Computed values

Q: What does GFN1-xTB (tight binding) give for Mo6PbSe4S4 (space group P-1) (+0.5% biaxial strain in the (001) plane)?
A: The strain-induced change in total energy is 0.207 meV per atom and the mean in-plane stress σ_∥ (positive = tensile) is 0.439 GPa.

Task: estimate the WC result for Ni3PtGe4 (space group Pmc2_1, No. 26) (+4.5% uniaxial strain along [100], other dimensions held) (remark: doubtful).
Answer: strain-induced change in total energy 16.25 meV per atom

Q: What does SevenNet-l3i5 (machine-learned potential) give for Sn2Si2CGe3 (space group Amm2) (+1.5% uniaxial strain along [010], other dimensions held) (remark: doubtful: it relaxed to a cell whose proportions differ from the given one's by over 8%)?
A: The strain-induced change in total energy is 1.374 meV per atom and the uniaxial normal stress (compression negative) is 1.309 GPa.

Task: estimate the PET-OMat-S (machine-learned potential) result for ZrHfCo4Si4 (space group Cmmm, No. 65) (+4.5% shear strain between [001] and [100]).
Answer: strain-induced change in total energy 6.779 meV per atom and shear stress σ_s 3.558 GPa

Task: estimate the PBE+D3(BJ) result for β-cristobalite SiO2 (space group Fd-3m, No. 227) (+1.2% uniaxial strain along [001]).
Answer: strain-induced change in total energy 0.594 meV per atom and uniaxial normal stress (compression negative) 0.923 GPa

Q: What does SevenNet-0+D3(BJ) (machine-learned potential) give for CuAu-ordered GaAlAs2 (space group P-4m2, No. 115) (-1.5% biaxial strain in the (110) plane)?
A: The strain-induced change in total energy is 2.959 meV per atom and the mean in-plane stress σ_∥ (positive = tensile) is -1.392 GPa.

Q: What does PET-OMAD-S (machine-learned potential) give for W3GeSi5 (space group Cm) (+3% uniaxial strain along [010])?
A: The strain-induced change in total energy is 14.63 meV per atom and the uniaxial normal stress (compression negative) is 11.19 GPa.

Task: estimate the MACE-MPA-0 (machine-learned potential) result for Nb2C (space group P-3m1) (+1.6% biaxial strain in the (0001) plane).
Answer: strain-induced change in total energy 9.342 meV per atom and mean in-plane stress σ_∥ (positive = tensile) 6.445 GPa

Q: What does GGA-PBEsol give for AlN (space group Fm-3m, No. 225) (+1.2% shear strain between [001] and [110])?
A: The strain-induced change in total energy is 1.155 meV per atom and the shear stress σ_s is 3.731 GPa.

Q: What does PET-MAD-S 1.6 (machine-learned potential) give for Mo4Cr4CN7 (space group P3m1) (+2.4% biaxial strain in the (0001) plane)?
A: The strain-induced change in total energy is 21.62 meV per atom and the mean in-plane stress σ_∥ (positive = tensile) is 14.88 GPa.

Task: estimate the PBE+D3(BJ) result for CuAlCl4 (space group P2/m) (+2.4% uniaxial strain along [100], other dimensions held).
Answer: strain-induced change in total energy 0.579 meV per atom and uniaxial normal stress (compression negative) 0.529 GPa

Q: What does SevenNet-l3i5+D3(BJ) (machine-learned potential) give for MnNaO2 (space group P2/c, No. 13) (-0.8% biaxial strain in the (010) plane)?
A: The strain-induced change in total energy is 0.996 meV per atom and the mean in-plane stress σ_∥ (positive = tensile) is -1.824 GPa.

Task: estimate the PET-OMat-S (machine-learned potential) result for CuCo3 (space group P-3m1, No. 164) (+1.5% biaxial strain in the (11-20) plane).
Answer: strain-induced change in total energy 4.680 meV per atom and mean in-plane stress σ_∥ (positive = tensile) 4.491 GPa

Task: estimate the CHGNet 0.3.0 (machine-learned potential) result for PtTiSi (space group F-43m, No. 216) (-1% uniaxial strain along [001]).
Answer: strain-induced change in total energy 0.001 meV per atom and uniaxial normal stress (compression negative) -0.041 GPa

Task: estimate the GGA-PBEsol result for GaIn3PSb2As (space group Pmm2, No. 25) (-1% uniaxial strain along [001]).
Answer: strain-induced change in total energy 0.456 meV per atom and uniaxial normal stress (compression negative) -0.482 GPa

Q: What does SCAN give for Na2Te (space group Fm-3m, No. 225) (+1.6% uniaxial strain along [111]) (remark: doubtful: the cell may not be fully relaxed)?
A: The strain-induced change in total energy is 1.474 meV per atom and the uniaxial normal stress (compression negative) is 0.636 GPa.

Q: What does SevenNet-0 (machine-learned potential) give for NiPd2PtSi4 (space group Pm, No. 6) (+2.25% shear strain between [001] and [010])?
A: The strain-induced change in total energy is 0.953 meV per atom and the shear stress σ_s is 0.933 GPa.

Q: What does GFN1-xTB (tight binding) give for Si3GeSn2 (space group Imm2) (+2% uniaxial strain along [010])?
A: The strain-induced change in total energy is 2.299 meV per atom and the uniaxial normal stress (compression negative) is 1.426 GPa.

Task: estimate the PET-OMAD-S (machine-learned potential) result for WZrNa2S4 (space group P-6m2, No. 187) (+1% biaxial strain in the (11-20) plane).
Answer: strain-induced change in total energy 1.280 meV per atom and mean in-plane stress σ_∥ (positive = tensile) 1.175 GPa

Task: estimate the Vashishta (force field) result for 4H-SiC (space group P63mc) (+1.5% biaxial strain in the (0001) plane, other dimensions held).
Answer: strain-induced change in total energy 7.463 meV per atom and mean in-plane stress σ_∥ (positive = tensile) 7.308 GPa

Task: estimate the PBE+D3(BJ) result for Ga2InAs2Sb (space group P3m1, No. 156) (+1.2% uniaxial strain along [1-100]).
Answer: strain-induced change in total energy 0.901 meV per atom and uniaxial normal stress (compression negative) 0.875 GPa

Task: estimate the DFT-LDA result for SnGeTe2 (space group R-3m, No. 166) (+1.2% biaxial strain in the (0001) plane).
Answer: strain-induced change in total energy 2.311 meV per atom and mean in-plane stress σ_∥ (positive = tensile) 1.054 GPa

Q: What does GGA-PBE give for a two-dimensional crystal of PtSnSe4 (-1.2% biaxial strain in its plane)?
A: The strain-induced change in total energy is 3.272 meV per atom and the mean normal membrane stress (tension positive) is -1.052 N/m.

Task: estimate the PET-OMat-S+D3(BJ) (machine-learned potential) result for Bi4CdZnO12 (space group Pm, No. 6) (+1.6% biaxial strain in the (100) plane).
Answer: strain-induced change in total energy 3.426 meV per atom and mean in-plane stress σ_∥ (positive = tensile) 2.382 GPa

Q: What does PET-OMAD-S (machine-learned potential) give for Ge3Si3N8 (space group P-6, No. 174) (+2.4% biaxial strain in the (0001) plane, other dimensions held)?
A: The strain-induced change in total energy is 19.45 meV per atom and the mean in-plane stress σ_∥ (positive = tensile) is 10.96 GPa.

Task: estimate the GGA-PBE result for SnNiAg2 (space group P4/nmm, No. 129) (+3% biaxial strain in the (110) plane) (remark: doubtful).
Answer: strain-induced change in total energy 9.296 meV per atom

Q: What does EAM (force field) give for PdCo (space group Cmmm, No. 65) (+2% uniaxial strain along [001], other dimensions held)?
A: The strain-induced change in total energy is 3.736 meV per atom and the uniaxial normal stress (compression negative) is 4.511 GPa.

Q: What does PET-MAD-S 1.6 (machine-learned potential) give for HfO2 (space group Pca2_1, No. 29) (+2% uniaxial strain along [100], other dimensions held)?
A: The strain-induced change in total energy is 4.599 meV per atom and the uniaxial normal stress (compression negative) is 6.263 GPa.

Q: What does DFT-LDA give for HgMgF4 (space group Cmmm, No. 65) (-1.6% biaxial strain in the (100) plane)?
A: The strain-induced change in total energy is 6.294 meV per atom and the mean in-plane stress σ_∥ (positive = tensile) is -4.300 GPa.

Q: What does MACE-MPA-0 (machine-learned potential) give for ZnMnSe2 (space group P3m1, No. 156) (-2.4% biaxial strain in the (11-20) plane, other dimensions held)?
A: The strain-induced change in total energy is 10.15 meV per atom and the mean in-plane stress σ_∥ (positive = tensile) is -2.834 GPa.

Task: estimate the PET-OMAD-S (machine-learned potential) result for Al4ZnPt (space group I422, No. 97) (-1.6% uniaxial strain along [001]).
Answer: strain-induced change in total energy 1.699 meV per atom and uniaxial normal stress (compression negative) -2.271 GPa

Q: What does PET-OMAD-S+D3(BJ) (machine-learned potential) give for WMoSe3Te (space group P3m1) (-2.4% uniaxial strain along [0001], other dimensions held)?
A: The strain-induced change in total energy is 3.663 meV per atom and the uniaxial normal stress (compression negative) is -2.807 GPa.